DFT results

[LAK on r2SCAN geometries] melt-quenched amorphous InGaZnO4 (quench rate 3 K/ps), O atom (of a hydroxyl; neighbours Zn at 1.97 Å (which has 4 O), In at 2.12 Å (6 O); H at 0.971 Å; 0.97 Å from the defect) at interstitial H (charge +1; as a hydroxyl; nearest metals Zn at 2.4 Å, In at 2.7 Å, Zn at 2.9 Å, Ga at 3.0 Å and Zn at 3.0 Å) (remark: such values missed their lab check; a learned potential made the glass; includes a lasting rearrangement of the glass; the sign means little, as η is near 1): nuclear quadrupole coupling constant C_Q of ¹⁷O = -6.47 MHz, EFG asymmetry parameter η = 1
[LAK on r2SCAN geometries] amorphous In-Ga-Zn oxide (In:Ga:Zn = 2:1:1), O atom (bonded to 1 In, 1 Ga and 2 Zn at 1.87 to 2.13 Å), defect-free, quenched sample 6 (remark: such values missed their lab check; a learned potential made the glass): nuclear quadrupole coupling constant C_Q of ¹⁷O = 2.41 MHz
[LAK on r2SCAN geometries] amorphous indium zinc oxide with an atomic In:Zn ratio of 1:1, O atom (bonded to 4 In; 3.18 Å from the defect) at interstitial H (charge +1; as a hydroxyl; nearest metals In at 2.6 Å, Zn at 2.6 Å, In at 2.7 Å, In at 2.9 Å and In at 3.0 Å) (remark: such values missed their lab check; a learned potential made the glass; includes a lasting rearrangement of the glass): nuclear quadrupole coupling constant C_Q of ¹⁷O = 0.80 MHz
[HSE06 on r2SCAN geometries] a-InGaZnO (In:Ga:Zn = 5:1:3), O atom (bonded to 3 In and 1 Zn; 3.32 Å from the defect) at an O vacancy (charge 0; the missing O was bonded to 3 In and 1 Zn; nearest metals In at 1.7 Å, In at 1.9 Å, Zn at 2.2 Å, In at 2.7 Å and In at 3.5 Å) (remark: such values missed their lab check; a learned potential made the glass): nuclear quadrupole coupling constant C_Q of ¹⁷O = -1.82 MHz